Calculated properties

According to RPBE + transition-state theory with r2SCAN vibrations, an Ir-site vacancy in IrSi in Pnma (remark: the same calculation in r2SCAN missed its lab check on diffusion in compounds; the perfect crystal would probably distort at 0 K; a lower path may exist; the crystal distorts easily, so it may depend on the cell; an unusually small prefactor, for which the harmonic approximation is untested) has a log10 D$_d$ ∥ b (defect diffusivity in cm²/s, T = 300 °C) of -27.2.
At the r2SCAN + transition-state theory with r2SCAN vibrations level, the Si adatom on Si-terminated CuAl2-type Ta2Si(211) (top atoms shifted to the lowest form found in the cut's own cell) (remark: this method missed its lab check on pure metals' adatoms; a lower path may exist; this form of the face wouldn't be stable in equilibrium) shows a base-10 logarithm of the defect diffusion coefficient (cm²/s) across [$\bar{1}$11] at 300 °C of -17.3.
According to r2SCAN + transition-state theory with r2SCAN vibrations, Al vacancy in RuAl in Pm-3m (remark: this method missed its lab check on diffusion in compounds; its lowest form is Ru vacancy plus Ru on Al's site; uses lower magnetic states in which it wasn't relaxed) has a log10(D$_{defect}$ / cm² s⁻¹) at 300 °C of -25.3.
According to r2SCAN + transition-state theory with r2SCAN vibrations, paired Ni and Al vacancies in Al$_3$Ni$_5$ in Cmmm (a < b setting) (remark: this method missed its lab check on diffusion in compounds; a lower path may exist) has a log10(D$_{defect}$,a / cm² s⁻¹) at 300 °C of -15.2.
According to PBEsol + transition-state theory with r2SCAN vibrations, the Si atom adsorbed on Si-terminated C54-TiSi$_2$(011) (top atoms shifted to the lowest form found in the cut's own cell, with a the shortest axis and c the longest) (remark: the same calculation in r2SCAN missed its lab check on pure metals' adatoms; its lowest form is Si vacancy plus 2 × Si adatom; a lower path may exist; this form of the face wouldn't be stable in equilibrium) has a log10 D of the defect itself, not weighted by its concentration, in cm²/s at 300 °C along [$\bar{1}$00] of -8.8.
According to PBEsol + transition-state theory with r2SCAN vibrations, a Ni interstitial in Ni$_2$Si in Pnma (remark: the same calculation in r2SCAN missed its lab check on diffusion in compounds) has a log10(D$_{defect}$,a / cm² s⁻¹) at 300 °C of -5.3.
According to r2SCAN + transition-state theory with r2SCAN vibrations, the Si atom adsorbed on the Rh/Si-terminated (100) surface of B20 RhSi (unreconstructed surface, lowest-energy termination) (remark: this method missed its lab check on pure metals' adatoms) has a base-10 logarithm of the defect's surface diffusion coefficient in cm²/s along the faster of two perpendicular axes at 300 °C of -6.3, a log10 of the surface mass-transport diffusion coefficient times surface layer thickness (δD_s, cm³/s) at 100 °C, faster of two perpendicular in-plane axes, stoichiometric crystal of -31.3, a log10 of the surface mass-transport diffusion coefficient times surface layer thickness (δD_s, cm³/s) at 300 °C, faster of two perpendicular in-plane axes, stoichiometric crystal of -23.5 and a log10 of the surface mass-transport diffusion coefficient times surface layer thickness (δD_s, cm³/s) at 400 °C, faster of two perpendicular in-plane axes, stoichiometric crystal of -21.3.
According to PBEsol + transition-state theory with r2SCAN vibrations, W vacancy in W in Im-3m (remark: the same calculation in r2SCAN missed its lab check on diffusion in compounds, but not in pure metals) has a log10(D$_{defect}$ / cm² s⁻¹) at 300 °C of -16.7.
At the PBEsol + transition-state theory with r2SCAN vibrations level, the Si surface vacancy on ThSi$_2$-structured LaSi$_2$(112) with Si termination (unreconstructed surface, lowest-energy termination) (remark: the same calculation in r2SCAN missed its lab check on pure metals' adatoms; this ideal face wouldn't be stable in equilibrium) shows a base-10 logarithm of the defect diffusion coefficient (cm²/s) across [$\bar{1}$10] at 300 °C of -10.7, a log10 of the surface diffusion coefficient for mass transport times layer thickness, δD_s in cm³/s, at 100 °C across [$\bar{1}$10] for the stoichiometric crystal of -36.9, a log10 of the surface diffusion coefficient for mass transport times layer thickness, δD_s in cm³/s, at 300 °C across [$\bar{1}$10] for the stoichiometric crystal of -27.1 and a log10 of the surface diffusion coefficient for mass transport times layer thickness, δD_s in cm³/s, at 400 °C across [$\bar{1}$10] for the stoichiometric crystal of -24.3.
According to RPBE + transition-state theory with r2SCAN vibrations, Si on Ca's site paired with one Ca vacancy in CaSi2 in R-3m (remark: the same calculation in r2SCAN missed its lab check on diffusion in compounds; a lower path may exist) has a log10 D$_{defect}$ (cm²/s) at 300 °C, in-plane (⊥ c) of -8.8.
At the RPBE + transition-state theory with r2SCAN vibrations level, the Ir surface vacancy at the fcc Ir (210) surface (non-reconstructed surface) (remark: the same calculation in r2SCAN missed its lab check on pure metals' adatoms; this ideal face wouldn't be stable in equilibrium) shows a base-10 logarithm of the defect diffusion coefficient (cm²/s) across [001] at 300 °C of -13.5.
According to PBEsol + transition-state theory with r2SCAN vibrations, substitutional Rh on the Si sublattice paired with a single Si vacancy in Rh$_2$Si in Pnma (remark: the same calculation in r2SCAN missed its lab check on diffusion in compounds; a lower path may exist) has a log10 D$_d$ ∥ b (defect diffusivity in cm²/s, T = 300 °C) of -24.8.
At the r2SCAN + transition-state theory with r2SCAN vibrations level, a monovacancy in Ru in P6$_3$/mmc (remark: this method missed its lab check on diffusion in compounds, but not in pure metals) shows a base-10 logarithm of the c-axis defect diffusivity in cm²/s at 300 °C of -21.8.
At the RPBE + transition-state theory with r2SCAN vibrations level, the Al vacancy on the Al/Cu-terminated (001) surface of C2/m CuAl (ideally cut slab, termination of lowest surface energy, bulk cell with β = 125°) (remark: the same calculation in r2SCAN missed its lab check on pure metals' adatoms; its lowest form is Cu vacancy plus Cu on Al's site; a lower path may exist; an unusually large prefactor, for which the harmonic approximation is untested) shows a base-10 logarithm of the defect diffusion coefficient (cm²/s) across [0$\bar{1}$0] at 300 °C of -11.1, a log10 of the surface diffusion coefficient for mass transport times layer thickness, δD_s in cm³/s, at 100 °C across [0$\bar{1}$0] for the stoichiometric crystal of -34.6, a log10 of the surface diffusion coefficient for mass transport times layer thickness, δD_s in cm³/s, at 300 °C across [0$\bar{1}$0] for the stoichiometric crystal of -24.7 and a log10 of the surface diffusion coefficient for mass transport times layer thickness, δD_s in cm³/s, at 400 °C across [0$\bar{1}$0] for the stoichiometric crystal of -22.0.
At the RPBE + transition-state theory with r2SCAN vibrations level, Cu on Al's site paired with one Al vacancy in Cu2Al3 in P-3m1 (remark: the same calculation in r2SCAN missed its lab check on diffusion in compounds; its lowest form is Cu vacancy plus 2 × Cu on Al's site; a lower path may exist) shows a base-10 logarithm of the c-axis defect diffusivity in cm²/s at 300 °C of -11.5.
At the r2SCAN + transition-state theory with r2SCAN vibrations level, paired Hf and Si vacancies in HfSi$_2$ in Cmcm (remark: this method missed its lab check on diffusion in compounds; a lower path may exist) shows a log10(D$_{defect}$,a / cm² s⁻¹) at 300 °C of -23.0.
At the RPBE + transition-state theory with r2SCAN vibrations level, interstitial Si in Pd2Si in P-62m (remark: the same calculation in r2SCAN missed its lab check on diffusion in compounds; the vibrations may not be converged with the k-points; a lower path may exist; the crystal distorts easily, so it may depend on the cell; may be far off, as the crystal is nearly unstable; an unusually large prefactor, for which the harmonic approximation is untested) shows a log10 D$_{defect}$ (cm²/s) at 300 °C, in-plane (⊥ c) of -22.3.
According to RPBE + transition-state theory with r2SCAN vibrations, a Si interstitial in Ru$_2$Si in Pnma (remark: the same calculation in r2SCAN missed its lab check on diffusion in compounds; a lower path may exist) has a log10 D$_d$ ∥ b (defect diffusivity in cm²/s, T = 300 °C) of -9.0.
According to r2SCAN + transition-state theory with r2SCAN vibrations, Ru_ad on Ru/Si-terminated RuSi(110) (CsCl type) (non-reconstructed surface) (remark: this method missed its lab check on pure metals' adatoms; its lowest form is Ru on Si's site plus Si adatom; uses lower magnetic states in which it wasn't relaxed) has a log10 D of the defect itself, not weighted by its concentration, in cm²/s at 300 °C along [001] of -11.1, a log₁₀ δD (surface mass transport, cm³/s, 100 °C, along [001], stoichiometric) of -63.9, a log₁₀ δD (surface mass transport, cm³/s, 300 °C, along [001], stoichiometric) of -44.9 and a log₁₀ δD (surface mass transport, cm³/s, 400 °C, along [001], stoichiometric) of -39.6.
According to PBEsol + transition-state theory with r2SCAN vibrations, interstitial Al in Al5W in P6322 (remark: the same calculation in r2SCAN missed its lab check on diffusion in compounds) has a log10 D$_{defect}$ (cm²/s) at 300 °C, in-plane (⊥ c) of -3.5.
At the r2SCAN + transition-state theory with r2SCAN vibrations level, an adatom of niobium on C40 NbSi$_2$(11$\bar{2}$0) with both Nb and Si in the outermost layer (unreconstructed surface, lowest-energy termination) (remark: this method missed its lab check on pure metals' adatoms; a lower path may exist; may not be converged with the cell's size; uses lower magnetic states in which it wasn't relaxed; this ideal face wouldn't be stable in equilibrium) shows a log10 D of the defect itself, not weighted by its concentration, in cm²/s at 300 °C along [001] of -31.2, a log₁₀ δD (surface mass transport, cm³/s, 100 °C, along [001], stoichiometric) of -71.0, a log₁₀ δD (surface mass transport, cm³/s, 300 °C, along [001], stoichiometric) of -49.4 and a log₁₀ δD (surface mass transport, cm³/s, 400 °C, along [001], stoichiometric) of -43.5.
At the PBEsol + transition-state theory with r2SCAN vibrations level, the Al surface vacancy at the fcc Al (331) surface (non-reconstructed surface) (remark: the same calculation in r2SCAN missed its lab check on pure metals' adatoms) shows a log10 D of the defect itself, not weighted by its concentration, in cm²/s at 300 °C along [$\bar{1}$10] of -7.3, a lg(δD) for surface mass transport along [$\bar{1}$10], δD in cm³/s, T = 100 °C of -20.4, a lg(δD) for surface mass transport along [$\bar{1}$10], δD in cm³/s, T = 300 °C of -16.7 and a lg(δD) for surface mass transport along [$\bar{1}$10], δD in cm³/s, T = 400 °C of -15.6.
According to PBEsol + transition-state theory with r2SCAN vibrations, substitutional Al on the Ti sublattice paired with a single Ti vacancy in Al$_3$Ti in I4/mmm (Strukturbericht D0_22) (remark: the same calculation in r2SCAN missed its lab check on diffusion in compounds) has a base-10 logarithm of the c-axis defect diffusivity in cm²/s at 300 °C of -36.2.
At the r2SCAN + transition-state theory with r2SCAN vibrations level, an Al interstitial in AlHf in Cmcm (remark: this method missed its lab check on diffusion in compounds) shows a base-10 logarithm of the c-axis defect diffusivity in cm²/s at 300 °C of -14.6.